Simulation summary

When hexagonal AuAg$_{5}$ in P$\bar{6}$2m, hexagonal is calculated with WC, the calculated E$_{g}$ is 0.00 eV.
We ran LDA on Zn2SO in Pm (remark: doubtful: it includes the strain energy of another functional's geometry) and found that its formation enthalpy is -1.21 eV per atom.
We ran SevenNet-0 (machine-learned potential) on orthorhombic Nb$_{3}$C in Immm, orthorhombic and found that its lowest optical phonon frequency at Γ (imaginary shown as negative) is 117.2 cm-1.
When tetragonal KRuO$_{3}$ in P4/mmm, tetragonal is calculated with SevenNet-0 (machine-learned potential), the average volume per atom is 12.2 Å3/atom.